{"formula": "MgCd4Te5", "sg": "R3m", "case": "(11-20) surface, 6.9 Å film", "xc": "HISS", "theoretical smallest direct gap [eV]": 2.718}